DFT results

r2SCAN+rVV10 run on Sn3Si3C4Ge2 in P3m1, at 1 GPa finished: volume change = -1.149 %
MS0 run on Ni2VTiSi4 in P4/mmm, P4/mmm order with 67% unlike pairs finished: calculated electronic band gap = 0.00 eV
rev-vdW-DF2 run on Ti2ReSSe5 in Cm, on the lattice of Mo2ReSSe5 finished: density of states within about 0.2 eV of the Fermi energy = 0.761 states/eV per atom
PBEsol run on Al2CoMn in P4/mmm finished: density ρ = 5.918 g/cm3, mean nearest-neighbour distance = 2.482 Å, unit-cell parameter a = 4.076 Å, cell length c = 2.835 Å, Mn-site bond length averaged over the 8 nearest neighbours = 2.482 Å
LDA run on SnGe3Se3Te in Amm2 finished: minimum optical phonon frequency ω_min at the Γ point (imaginary modes negative) = 26.29 1/cm
LDA run on WCr2PtC in P4/mmm, +1% biaxial strain in the (001) plane, other dimensions held finished: calculated electronic band gap = 0.00 eV
EAM (force field) run on Fe6Co2Pt3Ni in Amm2, +0.75% biaxial strain in the (100) plane finished: strain energy = 0.303 meV atom⁻¹, average in-plane stress (σ_xx + σ_yy)/2 (tensile > 0) = 0.521 GPa
HSE06 run on cristobalite-type GeO2 in P41212, +2.4% biaxial strain in the (100) plane finished: cell length c = 7.391 Å, density ρ = 3.547 g/cm3, mean nearest-neighbour distance = 1.735 Å, minimum first-shell distance around Ge = 1.734 Å, longest Ge bond length in the first coordination shell = 1.739 Å, lattice strain perpendicular to the (100) planes = -0.332 % [observed: unstrained GeO2 (phase not stated): density = 4.228 g/cm³ (298 K); unstrained GeO2 (α-cristobalite type, P41212): a = 4.99, c = 7.06 Å]
PET-OMat-S (machine-learned potential) run on ZrAl3-type InPd3 in I4/mmm, +1% uniaxial strain along [001] finished: volume = 16.5 Å3/atom
r2SCAN run on MnCu3Te4 in P-43m (remark: doubtful) finished: E_form = -0.20 eV/atom
mBEEF run on anatase TiO2, +2.25% shear strain between [001] and [100] finished: hole effective mass (harmonic mean over directions) = 1.539 m0, strain energy = 0.879 meV atom⁻¹, τ = 1.026 GPa [observed: unstrained TiO2 (anatase, I41/amd): hole mass = 0.8 m_e (298 K)]
r2SCAN run on MgCs2Ge in Cmcm finished: compression modulus = 13 GPa
HSE06 run on MoNiF6 in R-3, +2.4% uniaxial strain along [0001], other dimensions held finished: calculated E_g (direct) = 2.351 eV, maximum site-projected spin moment = 1.810 μ_B, strain energy = 2.002 meV atom⁻¹, longitudinal stress in uniaxial tension (+) or compression (−) = 1.992 GPa
r2SCAN+SOC run on SnFe2BaO6 in P4/mmm finished: calculated electronic band gap = 0.00 eV
PET-MAD-S 1.6 (machine-learned potential) run on MoZrCN in R3m finished: minimum optical phonon frequency ω_min at the Γ point (imaginary modes negative) = 141.4 1/cm
PET-OMat-S (machine-learned potential) run on NbZr3HfN5 in Imm2, +4.5% shear strain between [001] and [010] finished: strain energy = 6.194 meV atom⁻¹, τ = 3.878 GPa